DFT results

We ran r2SCAN meta-GGA on iron incorporated on the gallium sublattice (site 5 of 6) in Ga6N4PAs [P3m1] (sublattice concentration 1/18) and found that its substitution energy is 0.9 eV.

When Co substituting for Cu in Cu3NbS3Se [R3m] (1 in 12) is calculated with DFT-LDA (remark: doubtful: it includes the strain energy of another functional's geometry), the substitution energy is 0.8 eV.

We ran r2SCAN meta-GGA on aluminum incorporated on the gallium sublattice (4-fold site) in SrFeGa4 [Pmma] (sublattice concentration 1/16) (remark: doubtful: a label or description may not fit the structure that was computed) and found that its substitution energy is -0.1 eV.

When germanium incorporated on the aluminum sublattice in HfCu2Al [P63/mmc] (sublattice concentration 1/8) is calculated with vdW-DF3-opt1 (remark: doubtful: it includes the strain energy of another functional's geometry), the substitution energy is 0.2 eV.

When carbon incorporated on the nitrogen sublattice (next to 1 Ge, 1 Hf and 2 Si) in HfGe3Si2N8 [C2/m] (sublattice concentration 1/16) is calculated with DFT-LDA (remark: doubtful: it includes the strain energy of another functional's geometry), the substitution energy is 3.9 eV.

When tin incorporated on the silicon sublattice (site 5 of 5) in Si5C7 [Pm] (sublattice concentration 1/20) is calculated with r2SCAN+D3(BJ), the substitution energy is 3.6 eV.

When indium incorporated on the tin sublattice (site 2 of 4) in SnGe2 [Pmm2] (sublattice concentration 1/8) is calculated with r2SCAN+SOC (remark: doubtful: it includes the strain energy of another functional's geometry), the substitution energy is 0.0 eV.

We ran DFT-LDA on Si substituting for Ge (site 2 of 3) in Sn2Ge3 [C2/m] (1 in 18) (remark: doubtful: it includes the strain energy of another functional's geometry) and found that its substitution energy is 0.2 eV.

When platinum incorporated on the yttrium sublattice in rock salt YN [Fm-3m] (sublattice concentration 1/16) is calculated with MACE-MPA-0+D3(BJ) (machine-learned potential), the substitution energy is 6.6 eV.

We ran optB88-vdW on aluminum incorporated on the silicon sublattice (5-fold site) in SrNiSi3 [I4mm] (sublattice concentration 1/27) (remark: doubtful: it includes the strain energy of another functional's geometry) and found that its substitution energy is 0.1 eV.

We ran HSE06 hybrid DFT on Ge substituting for Bi in Ba2Bi2O2Se3 [C2/m] (1 in 6) (remark: doubtful: it includes the strain energy of another functional's geometry) and found that its substitution energy is 0.9 eV.

We ran HSE06 hybrid DFT on aluminum incorporated on the indium sublattice in Yb2InGe2 [P4/mbm] (sublattice concentration 1/6) (remark: doubtful: it includes the strain energy of another functional's geometry) and found that its substitution energy is 0.2 eV.

We ran optB86b-vdW on mercury incorporated on the indium sublattice (next to 1 As and 5 Sb) in In7As3Sb4 [C2/m] (sublattice concentration 1/21) (remark: doubtful: it includes the strain energy of another functional's geometry) and found that its substitution energy is 0.4 eV.

When bismuth incorporated on the zirconium sublattice (site 1 of 2) in Zr4SnS8 [R-3m] (sublattice concentration 1/8) is calculated with rev-vdW-DF2 (remark: doubtful: it includes the strain energy of another functional's geometry), the substitution energy is 4.1 eV.

We ran MS-PBEl on nickel incorporated on the platinum sublattice (4-fold site) in Y2Pt3ZnGa4 [C222] (sublattice concentration 1/9) (remark: doubtful: it includes the strain energy of another functional's geometry) and found that its substitution energy is 1.1 eV.

We ran vdW-DF2 on lutetium incorporated on the tantalum sublattice in wolframite InTaO4 [P2/c] (sublattice concentration 1/4) (remark: doubtful: it includes the strain energy of another functional's geometry) and found that its substitution energy is 3.4 eV.

We ran r2SCAN meta-GGA on arsenic incorporated on the selenium sublattice (2-fold site) in a sheet of SbGaSe2Te (sublattice concentration 1/8) (remark: doubtful: the cells may differ in a second way, such as a distortion that only some of them made, so their differences needn't come from the stated change) and found that its substitution energy is 1.3 eV.

When tantalum incorporated on the niobium sublattice in Nb3In [Pm-3n] (sublattice concentration 1/24) is calculated with HSE06 hybrid DFT (remark: doubtful: the cells may differ in a second way, such as a distortion that only some of them made, so their differences needn't come from the stated change), the substitution energy is -0.2 eV.

We ran PET-MAD-S 1.6 (machine-learned potential) on Cu substituting for Ag in La5Ag2Sb [I4/mcm] (1 in 8) and found that its substitution energy is 0.2 eV.

When silver incorporated on the titanium sublattice in Ti2WRu6Al3 [P-3m1] (sublattice concentration 1/6) is calculated with SCAN+rVV10 (remark: doubtful: it includes the strain energy of another functional's geometry), the substitution energy is 3.8 eV.

When tungsten incorporated on the titanium sublattice in TiTa5 [P21/m] (sublattice concentration 1/4) is calculated with r2SCAN meta-GGA, the substitution energy is -0.4 eV.

When Hf substituting for Ta in Ta2Nb2MoP5 [P-6m2] (1 in 6) is calculated with r2SCAN meta-GGA, the substitution energy is -0.5 eV.

When Ga substituting for Co (site 1 of 2) in Sc4FeCo3 [I4/mmm] (1 in 12) is calculated with OFR2 (remark: doubtful: it includes the strain energy of another functional's geometry), the substitution energy is -0.4 eV.

When sulfur incorporated on the phosphorus sublattice in In4N2PAs [P-42m] (sublattice concentration 1/4) is calculated with DFT-LDA (remark: doubtful: it includes the strain energy of another functional's geometry), the substitution energy is -1.4 eV.

We ran BEEF-vdW on antimony incorporated on the tin sublattice in Cd3SnTe4 [I-42m] (sublattice concentration 1/4) (remark: doubtful: it includes the strain energy of another functional's geometry) and found that its substitution energy is 1.2 eV.

When Fe substituting for Ga (site 3 of 5) in Ga7BAs4Sb4 [Amm2] (1 in 14) is calculated with SevenNet-0+D3(BJ) (machine-learned potential), the substitution energy is 1.2 eV.

When silicon incorporated on the platinum sublattice in L10 CoPt (sublattice concentration 1/16) is calculated with r2SCAN meta-GGA, the substitution energy is -0.2 eV.

When mercury incorporated on the zinc sublattice (14-fold site) in Cu4Zn8Sn [C2/m] (sublattice concentration 1/16) is calculated with HSE06 hybrid DFT, the substitution energy is 0.2 eV.

We ran MACE-MPA-0 (machine-learned potential) on tantalum incorporated on the aluminum sublattice in ScAlO3 perovskite (sublattice concentration 1/8) and found that its substitution energy is 1.6 eV.

When tungsten incorporated on the tin sublattice in Sn6SiO8 [I-4m2] (sublattice concentration 1/12) is calculated with DFT-LDA (remark: doubtful: it includes the strain energy of another functional's geometry), the substitution energy is 4.2 eV.

When C substituting for S (2-fold site) in stibnite Sb2S3 [Pnma] (1 in 24) is calculated with r2SCAN meta-GGA (remark: doubtful: it includes the strain energy of another functional's geometry), the substitution energy is 4.9 eV.

We ran DFT (PBEsol) on bismuth incorporated on the selenium sublattice in ordered ZnS0.75Se0.25 [P63mc] (sublattice concentration 1/6) and found that its substitution energy is 3.1 eV.